Computed values

MgLa4OS6 in P63mc, hexagonal, +2% uniaxial strain parallel to [0001] by PBE → calculated VBM–CBM gap 2.71 eV
HfCs2I6 in Fm-3m, cubic by HSE06@PBE → calculated VBM–CBM gap 3.16 eV
LaYO3 in P-3m1, +1.6% biaxial strain in the (0001) plane by PBE → calculated VBM–CBM gap 3.90 eV
In2TaNbP4Cl4, sheet by HSE06@PBE → calculated VBM–CBM gap 0.74 eV
Mg5Se4Te in I-4m2, tetragonal by HSE06 → calculated VBM–CBM gap 2.73 eV
MgZr3 in Pm-3n, cubic by PBEsol → calculated VBM–CBM gap 0.00 eV
InF3 in R-3c by PBE+D2 → calculated VBM–CBM gap 4.25 eV; vs experimental value: band gap 8.2 eV
alpha-Cr2O3, +2% biaxial strain parallel to (10-10) by HSE06 → calculated VBM–CBM gap 4.37 eV; vs experimental value: unstrained Cr2O3 (eskolaite, R-3c): band gap 3.5 eV